DFT results

Calculations on the reaction Ru(CH2CHCH2)* → Ru(CH2CHCH)* + H* on Ru(0001) with rev-vdW-DF2 (remark: this method puts whole depositions too far uphill) yield a reaction energy for separately adsorbed reactants and products of -0.25 eV. Calculations on a vacuum-separated HfO2 (010) slab containing 6 cation layers and constructed from the monoclinic structure (space group P21/c) (under -3% biaxial strain, clean surfaces) with r2SCAN+rVV10 (remark: not checked against measurements; the k-mesh can miss a band edge) yield a mean IE of the two faces of 8.54 eV, an electron affinity referenced to the mean vacuum level of the two surfaces of 4.19 eV and a computed E_gap (counting any surface states) of 4.35 eV.